First-principles data

* AlB2-type TiB2 (P6/mmm), +1.2% biaxial strain in the (10-10) plane: DFT (PBEsol) lowest optical phonon frequency at Γ (imaginary shown as negative) 501.5 1/cm
* Zr2VMo2 (No. 166): hybrid DFT (HSE06) lowest optical phonon frequency at Γ (imaginary shown as negative) 140.7 1/cm
* Y5SbP4 (No. 71), +2.25% [010]/[001] shear strain: DFT (PBEsol) lowest optical phonon frequency at Γ (imaginary shown as negative) 71.94 1/cm
* Ca3As2P (No. 189), uniaxially strained by +1.5% along [0001], zero transverse strain: DFT (PBEsol) lowest optical phonon frequency at Γ (imaginary shown as negative) 91.56 1/cm